Task: estimate the RPBE result for S diffusion along the coincidence interface of Ir(111) with N-terminated WC-type TaN(0001) (matched at 16:13 surface cells, rotated by 13.9°, TaN strained by 2.7% and 2.7%) (remark: the same calculation in r2SCAN missed its lab check; an idealized interface).
Answer: Em of the substitutional S–Ir vacancy pair along [-101] 2.76 eV, Em of the substitutional S–Ir vacancy pair along [1-21] 2.76 eV, energy barrier for S interstitial or interstitialcy migration along [-101] 1.43 eV and energy barrier for S interstitial or interstitialcy migration along [1-21] 1.43 eV